reaction ScCp2Cl* → ScCpCl* + (Cp)* on Al/Sc-terminated Al3Sc(111) precovered with 3.4 CH3CH(CH2)CH3 per nm², slab area 2.03 × 10⁻¹⁴ cm² per cell by harmonic transition-state theory on r²SCAN+rVV10//rev-vdW-DF2 (remark: the same calculation in rev-vdW-DF2 missed its lab check on clean surfaces' barriers; DFT didn't follow the whole path; may be too fast, as any rise to the separated fragments isn't counted) => log10 of the forward rate constant in s⁻¹ (200 °C) -16.5, log10 of the forward rate constant in s⁻¹ (300 °C) -11.7, log10 of the forward rate constant in s⁻¹ (400 °C) -8.3, log10 of the reaction probability per collision from the gas (300 °C, if the layer doesn't block it) -24.5